1. amorphous InGaZnO_x (In/Ga/Zn molar ratio 1/1/2), In atom (bonded to 5 O; 3.83 Å from the defect) at an O vacancy (charge +2; the missing O was bonded to 1 Ga and 3 Zn; nearest metals Zn at 1.7 Å, Zn at 2.4 Å, Ga at 2.4 Å, Zn at 3.0 Å and Ga at 3.3 Å): HSE06 on r2SCAN geometries (remark: such values missed their lab check, which had only other elements; a learned potential made the glass; includes a lasting rearrangement of the glass) quadrupole coupling C_Q of ¹¹⁵In 326 MHz